Calculated properties

We ran r2SCAN on an extra Y atom in amorphous SiOₓ with x = 1.5 (mean over cells' lowest sites) (remark: not checked against measurements; the glass is a bond-switching model) and found that its transition level above valence band (+3/+1) is 0.24 eV and its transition level above valence band (+1/0) is 2.09 eV.
We ran dielectric-dependent range-separated hybrid r2SCAN on CH3 on Se's site in free-standing monolayer 2H-MoSe2 (remark: the same atoms are lower as another defect; such values missed their lab check) and found that its transition level above valence band (+1/0) is 1.25 eV, its transition level below conduction band (+1/0) is 1.19 eV, its transition level relative to the vacuum level (+1/0) is -4.74 eV, its transition level above valence band (0/-1) is 2.06 eV, its transition level below conduction band (0/-1) is 0.38 eV and its transition level relative to the vacuum level (0/-1) is -3.93 eV.
When the (Cuᵢ + Al_{Hf}) complex in monoclinic HfO₂ (lowest-energy configuration for each charge state) is calculated with DD-r2SCAN (remark: not checked against measurements), the transition level above valence band (+1/0) is 3.49 eV, the pressure coefficient of the transition level's height above the valence band (+1/0) is 5 meV/GPa and the pressure coefficient of the transition level's depth below the conduction band (+1/0) is 3 meV/GPa.
We ran DD-r2SCAN on As on Si's site next to a vacancy of Si in 4H-SiC (P63mc) (in its lowest form at each charge) (remark: the spin is unsure; not checked against measurements) and found that its transition level above valence band (-1/-2) is 2.54 eV, its pressure coefficient of the transition level's height above the valence band (-1/-2) is 6 meV/GPa and its pressure coefficient of the transition level's depth below the conduction band (-1/-2) is -3 meV/GPa.
When Cd_{Ti} in tetragonal TiPbO₃ is calculated with r2SCAN with HSE06 band edges (remark: the host's gap is unsure; the carriers probably lie mostly on the host's atoms), the transition level above valence band (0/-2) is 0.30 eV and the transition level below conduction band (0/-2) is 2.75 eV.
When interstitial Ni in InAl3P4 (P-43m) (an ordered alloy) is calculated with r2SCAN with HSE06 band edges (remark: a lower state may be missing; less sure for a partly filled d or f shell; the host's gap may be too narrow), the transition level above valence band (+1/0) is 0.82 eV and the transition level below conduction band (+1/0) is 1.58 eV.
We ran DD-r2SCAN on Pd_{Ga} in ZB GaAs (lowest-energy configuration for each charge state) (remark: the spin is unsure) and found that its transition level above valence band (0/-1) is 0.65 eV, its pressure coefficient of the transition level's height above the valence band (0/-1) is 0 meV/GPa and its pressure coefficient of the transition level's depth below the conduction band (0/-1) is 114 meV/GPa.
When substitutional K on the Zn site in inverse spinel Zn2SnO4 (P4122) (on the 4c site with 4 O neighbours at a mean 1.99 Å) is calculated with r2SCAN with HSE06 band edges + a polaron self-interaction correction (remark: the host's gap may be too narrow; this method missed its lab check), the transition level above valence band (0/-1) is 1.06 eV and the transition level below conduction band (0/-1) is 2.21 eV.
When N_{O} in monoclinic ZrO₂ (No. 14) (O site with 3 Zr ligands, mean bond length 2.09 Å, net spin moment 0 μB when the charge is +3 and 1 μB when it is +2, metastable geometry at charge +2) is calculated with r2SCAN (remark: one charge is never the lowest (negative U); the spin is unsure; this method missed its lab check), the transition level above valence band (+3/+2) is 0.82 eV and the transition level below conduction band (+3/+2) is 3.33 eV.
When Al_{B} in h-BN (No. 194) (net magnetization 0 μB (q = 0), 1 μB (q = -1)) is calculated with DD-r2SCAN (remark: one charge is never the lowest (negative U)), the transition level above valence band (0/-1) is 5.86 eV and the transition level below conduction band (0/-1) is 0.88 eV.
We ran HSE06 on C on La's site in hexagonal La2O3 (P-3m1) (net spin 2 μB at charge +3 and 1 μB at charge +2) (remark: the same atoms are lower as another defect; the host itself traps this carrier about as well) and found that its transition level above valence band (+3/+2) is 0.47 eV and its transition level below conduction band (+3/+2) is 4.77 eV.
We ran DD-r2SCAN on Pd_{Ga} in 3C-GaP (net magnetization 3 μB (q = 0), 2 μB (q = -1)) (remark: the spin is unsure) and found that its transition level above valence band (0/-1) is 0.84 eV and its transition level below conduction band (0/-1) is 1.51 eV.
We ran G₀W₀@r2SCAN + r2SCAN relaxation energies on Niᵢ in bixbyite Dy₂O₃ (remark: a lower state may be missing; less sure for a partly filled d or f shell; the host's gap may be too narrow; not converged with the cell's size; not checked against measurements) and found that its transition level above valence band (+1/0) is 3.75 eV.
We ran HISS on the (V_{N} + C_{Si}) complex in beta-Si₃N₄ (nitrogen site having 3 silicon neighbours, mean distance 1.73 Å, excess of spin-up over spin-down worth 1 μB at charge +2 and 0 μB at charge +1) (remark: one charge is never the lowest (negative U); this method missed its lab check) and found that its transition level above valence band (+2/+1) is 0.94 eV and its transition level below conduction band (+2/+1) is 5.69 eV.
We ran r2SCAN on the (V_{O} + Y_{Zr}) complex in ordered Hf₀.₅Zr₀.₅O₂ (No. 7) (chemically ordered alloy, most stable configuration at every charge state) (remark: one charge would lose its carrier to a band; not checked against measurements) and found that its transition level above valence band (+2/+1) is -0.15 eV, its pressure coefficient of the transition level's height above the valence band (+2/+1) is -5 meV/GPa and its pressure coefficient of the transition level's depth below the conduction band (+2/+1) is 18 meV/GPa.
We ran G₀W₀@r2SCAN + r2SCAN relaxation energies on Re_{Ga} in luzonite-type Ga₀.₇₅Al₀.₂₅As (alloy with an ordered atomic arrangement) (remark: spin-orbit coupling matters here, and is left out; less sure for a partly filled d or f shell; a charge may not be stable; not converged with the cell's size; not checked against measurements) and found that its transition level above valence band (0/-1) is 1.76 eV.
We ran HSE06 on the (C_{N} + Be_{Al}) complex in 2H-AlN (lowest-energy configuration for each charge state) (remark: the pair may not be bound; its two charges lie on unlike sites or axes; not checked against measurements) and found that its transition level above valence band (-1/-2) is 2.88 eV, its pressure coefficient of the transition level's height above the valence band (-1/-2) is 3 meV/GPa and its pressure coefficient of the transition level's depth below the conduction band (-1/-2) is 41 meV/GPa.
When Bi_{In} in ordered In₀.₅Al₀.₅P (No. 115) is calculated with HSE06 (remark: spin-orbit coupling matters here, and is left out), the transition level above valence band (+2/+1) is 0.45 eV, the transition level below conduction band (+2/+1) is 1.81 eV, the transition level above valence band (+1/0) is 0.95 eV and the transition level below conduction band (+1/0) is 1.31 eV.
We ran r2SCAN on N on O's site in amorphous In-Zn oxide (In:Zn = 1:2) (at an O site originally bonded to Zn at 1.94 Å, In at 2.17 Å, In at 2.17 Å, Zn at 2.32 Å) (remark: a learned potential made the glass; not checked against measurements, and a related check on crystals missed; one site in one model; includes a lasting rearrangement of the glass) and found that its transition level above valence band (+1/-1) is 0.54 eV.
We ran HISS on Hg_{Mg} in MgO (No. 225) (net magnetization 1 μB (q = -1), 0 μB (q = -2)) (remark: this method missed its lab check) and found that its transition level above valence band (-1/-2) is 6.65 eV and its transition level below conduction band (-1/-2) is 1.16 eV.
We ran HISS on the (Hᵢ + S_{N}) complex in wurtzite GaN (spin magnetic moments of 1 and 0 μB in charge states +1 and 0, respectively, metastable in charge state +1) (remark: one charge is never the lowest (negative U); the pair isn't bound at some charges; this method missed its lab check) and found that its transition level above valence band (+1/0) is 1.61 eV and its transition level below conduction band (+1/0) is 2.45 eV.
When Sc on Hf's site in HfSiO4 (I41/amd) is calculated with r2SCAN with HSE06 band edges + a polaron self-interaction correction (remark: less sure for a partly filled d or f shell; the host's gap may be too narrow; this method missed its lab check), the transition level above valence band (0/-1) is 0.93 eV and the transition level below conduction band (0/-1) is 6.32 eV.
We ran r2SCAN+rVV10 with HSE06 band edges on C on Ga's site in GaAlSb2 (P-4m2) (an ordered alloy) (remark: spin-orbit coupling matters here, and is left out; this method missed its lab check) and found that its transition level above valence band (0/-1) is 0.89 eV and its transition level below conduction band (0/-1) is 0.20 eV.
We ran r2SCAN on the (Ga_{Si} + Au_{Si}) complex in diamond cubic Si (No. 227) (net magnetization 2 μB (q = 0), 1 μB (q = -1)) (remark: the spin is unsure; this method missed its lab check) and found that its transition level above valence band (0/-1) is 0.50 eV and its transition level below conduction band (0/-1) is 0.28 eV.